Computed values

Task: estimate the r2SCAN meta-GGA result for Mg2PdGa3 (P63/mmc) (remark: metallic, and in good metals electrons carry most of the heat).
Answer: ratio of bulk modulus to shear modulus 2.39, compressional wave velocity 4.80 km/s, transverse sound velocity 2.49 km/s, mean acoustic wave velocity 2.78 km/s, Debye temperature (Θ_D) 324 K and minimum lattice thermal conductivity κ_min 0.83 W/(m·K)

Q: What does r2SCAN meta-GGA give for In2Pt5S6 (P2_1/c, no. 14)?
A: The modulus of rigidity is 22.3 GPa, the E-modulus is 60.4 GPa, the Poisson's ratio σ is 0.36, the mass density is 8.64 g/cc, the bulk modulus B is 68.4 GPa and the universal anisotropy factor A_U is 1.9.